Simulation summary

formula  case  functional  remark  result
gaseous WBr  name: tungsten monobromide  B2GP-PLYP-D3(BJ)//ωB97X-D3(BJ)  not checked against measurements; includes a large, rough spin-orbit shift; a ground state's spin is unsure  adiabatic electron affinity (AEA) 1.59 eV; E(neutral) − E(anion) at the anion's equilibrium geometry 1.66 eV
a-InGaZnO (In:Ga:Zn = 2:2:1)  28 Ga atoms, defect-free, quenched sample 1  HSE06 on r²SCAN geometries  such values missed their lab check; a learned potential made the glass  absolute gallium-71 quadrupolar coupling C_Q averaged over all gallium atoms 17.3 MHz; magnitude of the ⁷¹Ga quadrupole coupling constant C_Q averaged over the 21 atoms with 4 O nearest neighbors 17.1 MHz; magnitude of the ⁷¹Ga quadrupole coupling constant C_Q averaged over the 7 atoms with 5 O nearest neighbors 18.1 MHz
wurtzite GaN  hydrogen–lithium defect pair (H_i–Li_Ga), net spin 1 μB at charge 0 and 0 μB at charge -1  DD-r²SCAN  from an extrapolated curve; such values missed their lab check  Franck–Condon shift dFC in charge state 0, from the geometry of charge state -1 0.57 eV; Huang–Rhys factor for lattice relaxation after the charge-state change -1 → 0, evaluated in charge state 0 14
an O vacancy near the interface of amorphous HfO2 on amorphous InGa3Zn2O8  0.1 Å into the amorphous HfO2 from interface 2, at a site bonded to 2 Hf + 1 In + 1 Zn, Fermi level at the VBM of amorphous InGa3Zn2O8, against O2 molecules  r2SCAN  one site in one model; not checked against measurements  defect formation energy E_f for q = 0 4.16 eV
3C-CSi  vacancy–oxygen defect pair (V_C–O_C), 3C polytype, charge +1, spin 1/2, about Cs symmetry, nucleus: Si with 2 C at 2.02 Å and 3 Si at 2.35 to 2.63 Å, 2.63 Å from the atom with the most spin  HSE06  -  spin density integrated over the atom's Voronoi cell 0.101 electrons; PAW-sphere s spin population of the atom -0.010 electrons; d-orbital spin population in the atom's PAW sphere 0.030 electrons
a-InGaZnO (In:Ga:Zn = 2:1:1)  O atom (bonded to 3 In and 1 Ga; 2.62 Å from the defect) at an O vacancy holding two H (charge +2; as one H on metal and a hydroxyl; the missing O was bonded to 1 In, 1 Ga and 2 Zn; nearest metals In at 1.8 Å, Zn at 2.0 Å, Zn at 2.2 Å, Ga at 2.4 Å and Zn at 3.6 Å)  LAK on r²SCAN geometries  such values missed their lab check; a learned potential made the glass  ¹⁷O quadrupolar coupling constant C_Q 1.82 MHz
reaction Co(CO)3(NO)(g) + 3 SiH3Cl(g) → CoSi2(s) + SiHCl3(g) + 3 CO(g) + 4 H2(g) + NO(g)  -  r²SCAN+rVV10//rev-vdW-DF2  this method missed its lab check, putting depositions too far uphill  ZPE-uncorrected reaction energy (electronic energies only) 1.83 eV; reaction free energy at 200 °C with each gas at 1 bar -1.28 eV; reaction free energy at 300 °C with each gas at 1 bar -1.85 eV; reaction free energy at 400 °C with each gas at 1 bar -2.43 eV
interstitial hydrogen in amorphous indium gallium zinc oxide (In:Ga:Zn = 3:2:1)  32 sampled sites that can trap electrons, Fermi level at the conduction band minimum  DD-PBE0  a learned potential made the glass  share of sites most stable in charge state +1 97 %; share of sites most stable in charge state -1 3 %
Ti(OH)4(H2O)2 + C3H6O3 = Ti(C3H4O3)(OH)2(H2O)2 + 2 H2O (aqueous)  ligand, in any protonation state: L-lactate  PBE0-D3(BJ)/SMD//B3LYP-D4 with 12 explicit outer waters  not checked against measurements, and ωB97M-V/SMD's mean absolute error on binding constants is 1.8 log units  decadic logarithm of Keq at 25 °C 14.7
isolated slab with 8 metal-atom layers built from bulk ferroelectric Pca21 HfO2 in the (011) orientation  polar axis c, 1×2 cell, with 1 × (OH⁻ added on the positive face and H⁺ added on the negative face) per 74 Å² cell  r²SCAN+rVV10  not checked against measurements; sensitive to the arrangement of H; the k-mesh can miss a band edge  bulk-referenced electron affinity (positive polarization face) 1.42 eV; electron affinity (EA) based on the bulk conduction band edge, on the face with negative polarisation charge 1.93 eV
gas-phase ion-pair formation e⁻ + LuMe3 → LuMe2⁺ + CH3⁻ + e⁻  -  ωB97M-V//ωB97X-D3(BJ)  not checked against measurements  Eth (thermochemical, 0 K) 8.77 eV
clean Ru(0001)  reaction Ru(EtCp)(NC4H4) → Ru(EtCp)* + NC4H4* (Ru(EtCp)(NC4H4) = (ethylcyclopentadienyl)(pyrrolyl)ruthenium) at a full inhibitor layer of (dimethylamino)trimethylsilane (bound by SiMe3(NMe2) → SiC5H14N* + ½ H2; 1.9 per nm²), 1.57 nm² cell, gas at 10 Pa  transition-state theory on r²SCAN+rVV10  not checked against measurements; from a constrained structure, not a true saddle; the inhibitors move aside, over an unknown barrier; the top may be a constrained point on the way into the layer; with estimated vibrations  log10 of the pre-exponential factor for the reaction from the adsorbed state in s⁻¹ at 250 °C 12.1; log10 of the first-order rate constant for reaction of the adsorbed species, in s⁻¹, at 250 °C 9.0